{"compound": "monoclinic HfO2", "system": "Ba_{Hf}–Cu_{i} center, in its lowest form at each charge", "method": "DD-r²SCAN", "remark": "not checked against measurements", "charge-state -3 relaxation volume, Fermi level pinned to the valence band edge [Å3]": 33.0, "relaxation volume of the defect with charge -3, electron chemical potential at the CBM [Å3]": 29.3, "∂E^f/∂ε_biax, (001) plane, tensile ε > 0, q = -3, E_F = VBM [meV/%]": -689, "strain derivative of the defect formation energy under uniaxial tension along [100], charge state -3, Fermi level at the VBM [meV/%]": -391}
{"compound": "sapphire (Al2O3)", "system": "La_{Al}–Y_{Al} center, in its lowest form at each charge", "method": "HSE06 hybrid DFT", "remark": "not checked against measurements", "charge-state +1 relaxation volume, Fermi level pinned to the valence band edge [Å3]": 29.7, "relaxation volume of the defect with charge +1, electron chemical potential at the CBM [Å3]": 37.9}
{"compound": "4H-CSi", "system": "N_{C}–Ti_{Si} center, in its lowest form at each charge", "method": "HSE06 hybrid DFT", "remark": "not checked against measurements", "V_rel (q = 0) [Å3]": 4.1, "rate of change of formation energy with (001) in-plane biaxial tensile strain at charge 0 [meV/%]": -178, "lowest slope of formation energy vs. tensile strain among defect orientations, uniaxial stress along [100], charge 0 [meV/%]": -78, "highest slope of formation energy vs. tensile strain among defect orientations, uniaxial stress along [100], charge 0 [meV/%]": -56}
{"compound": "m-O2Zr", "system": "C_{O}–Y_{Zr} center, in its lowest form at each charge", "method": "DD-r²SCAN", "remark": "not checked against measurements", "charge-state +2 relaxation volume, Fermi level pinned to the valence band edge [Å3]": 1.9, "relaxation volume of the defect with charge +2, electron chemical potential at the CBM [Å3]": 2.5}
{"compound": "hexagonal GeO2", "system": "Al_{Ge}–N_{O} center, in its lowest form at each charge", "method": "r2SCAN meta-GGA", "remark": "depends on the cell's size; not checked against measurements", "charge-state +1 relaxation volume, Fermi level pinned to the valence band edge [Å3]": -1.1, "relaxation volume of the defect with charge +1, electron chemical potential at the CBM [Å3]": 5.6}